phase III nitrate of potash was studied in DFT-r2SCAN, where its mean Bader basin volume V_Bader of K equals 19.7 Å³, its mean Bader basin volume V_Bader of N equals 6.2 Å³ and its mean Bader basin volume V_Bader of O equals 16.5 Å³.
Within DFT-r2SCAN, U₂Pt₂In [P4/mbm] is found to have a mean Bader basin volume V_Bader of U of 20.6 Å³, a mean Bader basin volume V_Bader of Pt of 24.0 Å³ and a mean Bader basin volume V_Bader of In of 23.9 Å³.
Within DFT-r2SCAN, Ni3Ge [I4/mmm] is found to have a mean Bader basin volume V_Bader of Ni of 10.5 Å³ and a mean Bader basin volume V_Bader of Ge of 12.5 Å³.
Within DFT-r2SCAN, NbRhAuZn [P4mm] is found to have a mean Bader basin volume V_Bader of Nb of 13.8 Å³, a mean Bader basin volume V_Bader of Rh of 17.0 Å³, a mean Bader basin volume V_Bader of Au of 19.9 Å³ and a mean Bader basin volume V_Bader of Zn of 11.2 Å³.
Within DFT-r2SCAN, La2IrPdAs2O2 [P-4m2] is found to have a mean Bader basin volume V_Bader of La of 19.6 Å³, a mean Bader basin volume V_Bader of Ir of 21.4 Å³, a mean Bader basin volume V_Bader of Pd of 17.9 Å³, a mean Bader basin volume V_Bader of As of 21.3 Å³ and a mean Bader basin volume V_Bader of O of 13.6 Å³.
LiBeH₃ [P1̄] was studied in DFT-r2SCAN, where its mean Bader basin volume V_Bader of Li equals 3.6 Å³, its mean Bader basin volume V_Bader of Be equals 2.1 Å³ and its mean Bader basin volume V_Bader of H equals 11.6 Å³.
Yb₂Co₁₂P₇ [P6̄] was studied in DFT-r2SCAN, where its mean Bader basin volume V_Bader of Yb equals 13.0 Å³, its mean Bader basin volume V_Bader of Co equals 10.3 Å³ and its mean Bader basin volume V_Bader of P equals 13.8 Å³.
KPbVO₅ [C2/c] was studied in DFT-r2SCAN, where its mean Bader basin volume V_Bader of K equals 18.4 Å³, its mean Bader basin volume V_Bader of Pb equals 14.1 Å³, its mean Bader basin volume V_Bader of V equals 7.6 Å³ and its mean Bader basin volume V_Bader of O equals 16.3 Å³.
Y₆WO₁₂ [R3̄] was studied in DFT-r2SCAN, where its mean Bader basin volume V_Bader of Y equals 12.4 Å³, its mean Bader basin volume V_Bader of W equals 8.8 Å³ and its mean Bader basin volume V_Bader of O equals 14.4 Å³.
HfZr2Fe [C2/m] was studied in DFT-r2SCAN, where its mean Bader basin volume V_Bader of Hf equals 21.2 Å³, its mean Bader basin volume V_Bader of Zr equals 18.6 Å³ and its mean Bader basin volume V_Bader of Fe equals 21.2 Å³.
Within DFT-r2SCAN, VAl2 [I41/amd] is found to have a mean Bader basin volume V_Bader of V of 14.7 Å³ and a mean Bader basin volume V_Bader of Al of 14.2 Å³.
YAlGeO5 [C2/c] was studied in DFT-r2SCAN, where its mean Bader basin volume V_Bader of Y equals 12.6 Å³, its mean Bader basin volume V_Bader of Al equals 3.2 Å³, its mean Bader basin volume V_Bader of Ge equals 7.5 Å³ and its mean Bader basin volume V_Bader of O equals 13.2 Å³.
Within DFT-r2SCAN, Rh₄ZnGe₂ [P4/mmm] is found to have a mean Bader basin volume V_Bader of Rh of 16.5 Å³, a mean Bader basin volume V_Bader of Zn of 9.5 Å³ and a mean Bader basin volume V_Bader of Ge of 12.2 Å³.
Within DFT-r2SCAN, Pd₂OF₃ [Pm] is found to have a mean Bader basin volume V_Bader of Pd of 13.6 Å³, a mean Bader basin volume V_Bader of O of 12.2 Å³ and a mean Bader basin volume V_Bader of F of 12.6 Å³.
Cs₃Rb₂Cl₃F₂ [I4/mmm] was studied in r2SCAN+rVV10, where its mean Bader basin volume V_Bader of Cs equals 40.8 Å³, its mean Bader basin volume V_Bader of Rb equals 27.3 Å³, its mean Bader basin volume V_Bader of Cl equals 43.0 Å³ and its mean Bader basin volume V_Bader of F equals 17.3 Å³.
Mg₁₄HfZn [Amm2] was studied in DFT-r2SCAN, where its mean Bader basin volume V_Bader of Mg equals 16.5 Å³, its mean Bader basin volume V_Bader of Hf equals 71.0 Å³ and its mean Bader basin volume V_Bader of Zn equals 36.0 Å³.
Within DFT-r2SCAN, Ca₂Zn₂Si₃ [Cmcm] is found to have a mean Bader basin volume V_Bader of Ca of 13.7 Å³, a mean Bader basin volume V_Bader of Zn of 16.2 Å³ and a mean Bader basin volume V_Bader of Si of 24.5 Å³.
C₁₄H₉Cl₂NO₅ [P1̄] was studied in r2SCAN+rVV10, where its mean Bader basin volume V_Bader of C equals 9.7 Å³, its mean Bader basin volume V_Bader of H equals 6.2 Å³, its mean Bader basin volume V_Bader of O equals 15.8 Å³, its mean Bader basin volume V_Bader of N equals 7.5 Å³ and its mean Bader basin volume V_Bader of Cl equals 28.8 Å³.
Within DFT-r2SCAN, Ti₄CrZn₃ [P4/mmm] is found to have a mean Bader basin volume V_Bader of Ti of 11.8 Å³, a mean Bader basin volume V_Bader of Cr of 17.4 Å³ and a mean Bader basin volume V_Bader of Zn of 18.9 Å³.
Pd₆InSn [P4/mmm] was studied in DFT-r2SCAN, where its mean Bader basin volume V_Bader of Pd equals 16.3 Å³, its mean Bader basin volume V_Bader of In equals 14.7 Å³ and its mean Bader basin volume V_Bader of Sn equals 15.4 Å³.
Within DFT-r2SCAN, BaSrPd4Si2 [P-6m2] is found to have a mean Bader basin volume V_Bader of Ba of 27.9 Å³, a mean Bader basin volume V_Bader of Sr of 19.8 Å³, a mean Bader basin volume V_Bader of Pd of 22.3 Å³ and a mean Bader basin volume V_Bader of Si of 19.1 Å³.
TeS [P2₁2₁2₁] was studied in r2SCAN+rVV10, where its mean Bader basin volume V_Bader of Te equals 34.3 Å³ and its mean Bader basin volume V_Bader of S equals 30.1 Å³.
Within DFT-r2SCAN, Ba2CmO4 [Pbam] is found to have a mean Bader basin volume V_Bader of Ba of 24.0 Å³, a ⟨V_Bader⟩(Cm) of 16.6 Å³ and a mean Bader basin volume V_Bader of O of 15.9 Å³.
Within DFT-r2SCAN, TiNi6Al5 [Immm] is found to have a mean Bader basin volume V_Bader of Ti of 9.0 Å³, a mean Bader basin volume V_Bader of Ni of 17.4 Å³ and a mean Bader basin volume V_Bader of Al of 6.2 Å³.
AgBi₂IrO₈ [Cmmm] was studied in DFT-r2SCAN, where its mean Bader basin volume V_Bader of Ag equals 14.9 Å³, its mean Bader basin volume V_Bader of Bi equals 15.0 Å³, its mean Bader basin volume V_Bader of Ir equals 11.2 Å³ and its mean Bader basin volume V_Bader of O equals 12.9 Å³.
Within r2SCAN+U, AgMnO₃ [Cmmm] is found to have a mean Bader basin volume V_Bader of Ag of 14.8 Å³, a mean Bader basin volume V_Bader of Mn of 6.9 Å³ and a mean Bader basin volume V_Bader of O of 10.9 Å³.
Within r2SCAN+rVV10, C₁₂H₁₂CoS [C2] is found to have a mean Bader basin volume V_Bader of Co of 11.6 Å³, a mean Bader basin volume V_Bader of C of 11.0 Å³, a mean Bader basin volume V_Bader of H of 6.7 Å³ and a mean Bader basin volume V_Bader of S of 22.6 Å³.
Within r2SCAN+rVV10, dithiobiurea [C2/c] is found to have a mean Bader basin volume V_Bader of C of 7.1 Å³, a mean Bader basin volume V_Bader of H of 3.1 Å³, a mean Bader basin volume V_Bader of N of 13.9 Å³ and a mean Bader basin volume V_Bader of S of 31.1 Å³.
Within DFT-r2SCAN, Li₃PaPu₂Se₆ [C2/m] is found to have a mean Bader basin volume V_Bader of Li of 4.2 Å³, a mean Bader basin volume V_Bader of Pa of 21.4 Å³, a mean Bader basin volume V_Bader of Pu of 22.1 Å³ and a mean Bader basin volume V_Bader of Se of 36.1 Å³.
CoIr₆Pt [C2/m] was studied in DFT-r2SCAN, where its mean Bader basin volume V_Bader of Co equals 9.3 Å³, its mean Bader basin volume V_Bader of Ir equals 14.7 Å³ and its mean Bader basin volume V_Bader of Pt equals 14.5 Å³.
Within r2SCAN+rVV10, In₁₂Sn₂Bi₇ [P6̄] is found to have a mean Bader basin volume V_Bader of In of 27.1 Å³, a mean Bader basin volume V_Bader of Sn of 26.4 Å³ and a mean Bader basin volume V_Bader of Bi of 32.5 Å³.
Cs4LaI7 [C2/m] was studied in r2SCAN+rVV10, where its mean Bader basin volume V_Bader of Cs equals 41.5 Å³, its mean Bader basin volume V_Bader of La equals 22.6 Å³ and its mean Bader basin volume V_Bader of I equals 56.4 Å³.